| compound | space group | system | method | remark | electron effective mass m* [m₀] |
|---|---|---|---|---|---|
| Ti2N2O | Cmc21 | -1% biaxial strain in the (100) plane | PBEsol | - | 0.95 |
| Li₂TeO₃ (lithium tellurite) | C2/c | - | LDA | - | 1.74 |
| α-alumina | - | under biaxial strain of -2.4% in the (0001) plane | PBEsol | - | 0.39 |
| α-magnesium sulfate | - | uniaxially strained by -1.5% along [010] | LDA | - | 0.50 |
| ZnCdSSe | P3m1 | - | PBEsol | - | 0.10 |
| VTa₃O₁₀ | Pm | keeping the Ta₃NbO₁₀ lattice | r²SCAN+D3(BJ) | doubtful | 2.82 |
| GeC (germanium carbide) | P6₃/mmc | - | PBE | - | 0.12 |
| FeSrBaH₆ | F4̄3m | - | PBE | - | 1.42 |
| W₄S₅Se₃ | Pm | - | LDA | doubtful | 0.50 |
| KLaHf2O6 | Amm2 | - | PBEsol | - | 0.68 |
| Hf3SSe5 | R3 | -0.5% biaxial strain in the (0001) plane | optB88-vdW | - | 0.48 |
| SnGe3Se4 | Pm | +3% biaxial strain in the (001) plane | rev-vdW-DF2 | - | 0.28 |
| K4Cl3Br | R-3m | +3% biaxial strain in the (0001) plane, other dimensions held | PBEsol | - | 0.43 |
| CuNa₂F₄ | P2₁/c | under uniaxial strain of +3% in the [010] direction, other dimensions fixed | PBE | doubtful | 5.36 |
| ScGaSi₂O₇ | C2 | - | r2SCAN | - | 0.78 |
| Ge₂ZrTiO₆ | Pmm2 | - | r2SCAN | - | 0.44 |
| ScSbSe₂Te | R3m | - | MS2 | - | 1.02 |
| InGa3P2As2 | Pmm2 | +1% biaxial strain in the (001) plane | GLLB-SC | - | 0.07 |
| AlSc₄N₅ | R3̄m | - | SCAN | - | 0.29 |
| ZrSrO₂I₂ | P4mm | - | PBE | - | 0.72 |
| ZnCdCa₂O₄ | Pmm2 | - | PBEsol | - | 0.29 |
| CaCO₃ (calcium carbonate) | Pnma | - | PBE | - | 1.40 |
| Ge₂SeTe | - | freestanding sheet | rev-vdW-DF2 | doubtful | 0.35 |
| Sn₂TiO₆ | C2 | - | PBEsol | doubtful | 0.78 |